{"formula": "KYCu2P2", "sg": "P-3m1, no. 164", "xc": "phonons alone in r2SCAN, at 300 K", "electron mean free path λ at room temperature (r2SCAN, with any SOC correction) [nm]": 10.6, "phonon contribution to the electrical resistivity at room temperature [μΩ cm]": 65.43}